Computed values

With r2SCAN shifted to the HSE06 gap, we obtain for Pb$_{2}$Cm$_{2}$O$_{7}$ (#227) a direct absorption at 589 nm of 0.35 per μm and an efficiency of an ideal solar cell 0.5 μm thick by direct absorption of 12.3 %.
Calculations on ScRuB$_{4}$ (#55) with DFT-r2SCAN yield a quadrupole coupling size (Ru) of 40.8 MHz and a highest NQR line (Ru) of 11.3 MHz.
Calculations on Na$_{2}$DyTmS$_{4}$ (#10) with r2SCAN shifted to the HSE06 gap yield a refractive index at long wavelengths of 2.21, an electronic permittivity of 4.90, a refractive index at 589 nm of 2.31, a birefringence at long wavelengths of 0.113, a birefringence at 589 nm of 0.140 and a Abbe number of 16.
Calculations on CoSnS (#31) with DFT-r2SCAN yield a states at the Fermi level per eV per atom of its element (Co 3d) of 0.74, a states at the Fermi level per eV per atom of its element (Sn 5s) of 0.014, a states at the Fermi level per eV per atom of its element (Sn 5p) of 0.21 and a states at the Fermi level per eV per atom of its element (S 3p) of 0.20.